## W on Mo's site in free-standing monolayer 2H-MoS2
dielectric-dependent range-separated hybrid r2SCAN results
stable charge state at midgap Fermi level: 0.00 e
single stable charge state: 0.00 e

## vacancy–substitutional complex V_S–Mn_W in a freestanding 2H-WS2 sheet
hybrid DFT (HSE06) results
stable charge state at midgap Fermi level: 0.00 e
most positive stable charge state: 1 e
smallest stable q (signed): -1 e

## h-BN (monolayer, free-standing), defect: Re_B
rev-vdW-DF2 results
stable charge state at midgap Fermi level: 0.00 e

## isolated gold adatom on an unsupported 2H-WSe2 monolayer
r2SCAN+rVV10 results
stable charge state at midgap Fermi level: 0.00 e

## OH at the S site of a free-standing CdI2-type (1T) SnS2 monolayer
rev-vdW-DF2 results
stable charge state at midgap Fermi level: 1 e

## intralayer interstitial Te in free-standing monolayer WTe2 (2H phase)
rev-vdW-DF2 results
stable charge state at midgap Fermi level: 0.00 e

## isolated nickel adatom on an unsupported 2H-MoSe2 monolayer
dielectric-dependent range-separated hybrid r2SCAN results
stable charge state at midgap Fermi level: 0.00 e
most positive stable charge state: 1 e
smallest stable q (signed): 0.00 e

## NH on Se's site in free-standing monolayer 1T-PtSe2
rev-vdW-DF2 results
stable charge state at midgap Fermi level: 0.00 e

## isolated selenium adatom on an unsupported 2H-MoTe2 monolayer
hybrid DFT (HSE06) results
remark: a charge is only barely stable
stable charge state at midgap Fermi level: 0.00 e
most positive stable charge state: 0.00 e
smallest stable q (signed): -1 e